GGA-PBEsol predicts that SrO2 (Pnma) has an a-axis length of 8.201 Å, a lattice parameter b of 4.873 Å, a lattice parameter c of 5.145 Å, a mass per unit volume of 3.864 g cm⁻³ and an average nearest-neighbour interatomic distance of 1.824 Å. Experimentally, SrO2 (tetragonal, I4/mmm) has a density of 4.7 g/cm³.

MACE-MPA-0 (machine-learned potential) predicts that PdAuAg2In6 (P2) has a formation energy of -0.1 eV/atom.